## Cu2HgS2SeSiTe (Cm, No. 8), uniaxial [001] strain of +3%
revM11 results
calculated bandgap energy: 5.74 eV

## Sb2SO6 (Ccce)
DFT (PBEsol) results
remark: doubtful
reciprocal of the direction-averaged inverse hole effective mass: 1.131 m₀